| crystal | system | functional | result |
|---|---|---|---|
| isolated neutral Fe–Ga diatomic system | energetically most favorable electronic state identified | scalar-relativistic r²SCAN | highest occupied molecular orbital (HOMO) energy at r = 0.25 Å -6.20 eV; highest occupied molecular orbital (HOMO) energy at r = 0.3 Å -3.83 eV; highest occupied molecular orbital (HOMO) energy at r = 0.35 Å -4.27 eV; highest occupied molecular orbital (HOMO) energy at r = 0.4 Å -5.60 eV; highest occupied molecular orbital (HOMO) energy at r = 0.45 Å -5.82 eV; highest occupied molecular orbital (HOMO) energy at r = 0.5 Å -5.88 eV |
| isolated neutral S–Ar diatomic system | energetically most favorable electronic state identified | scalar-relativistic r²SCAN | highest occupied molecular orbital (HOMO) energy at r = 0.45 Å -6.97 eV; highest occupied molecular orbital (HOMO) energy at r = 0.5 Å -5.80 eV; highest occupied molecular orbital (HOMO) energy at r = 0.6 Å -3.60 eV; highest occupied molecular orbital (HOMO) energy at r = 0.7 Å -3.76 eV; highest occupied molecular orbital (HOMO) energy at r = 0.8 Å -3.32 eV; highest occupied molecular orbital (HOMO) energy at r = 0.9 Å -3.75 eV |